4H-SiC (P63mc), vanadium (V, which isn't a vacancy) on Si's site next to a vacancy of Si, 4H polytype, charge -2, spin 1/2, on the hexagonal site of Si and the quasi-cubic site of Si, about C1 symmetry, nucleus: V with 4 C at 1.77 to 2.08 Å, part of the defect, 4.38 Å from the atom with the most spin by PBEsol on HSE06 geometries (remark: not checked against measurements; the ground state is unsure) => quadrupole coupling eQVzz/h of ⁵¹V 8.64 MHz
MgO, vanadium incorporated on the Mg sublattice, charge +2, spin 1/2, about D4h symmetry, nucleus: V with 6 O at 1.90 to 1.99 Å, part of the defect and with the most spin by HSE06 (remark: not checked against measurements) => quadrupole coupling eQVzz/h of ⁵¹V -6.47 MHz, field-gradient asymmetry η 0.00
wurtzite ZnO (P63mc), vanadium (V, which isn't a vacancy) on Zn's site, charge +1, spin 1, about C3v symmetry, nucleus: V with 4 O at 1.91 to 1.92 Å, part of the defect and with the most spin by PBEsol on HSE06 geometries (remark: not checked against measurements) => quadrupole coupling eQVzz/h of ⁵¹V -0.03 MHz
alpha-Al2O3 (R-3c), vanadium incorporated on the Al sublattice, charge 0, spin 1, about C3 symmetry, nucleus: V with 6 O at 1.94 to 2.03 Å, part of the defect and with the most spin by DD-PBE0 on HSE06 geometries (remark: not checked against measurements) => quadrupole coupling eQVzz/h of ⁵¹V -9.14 MHz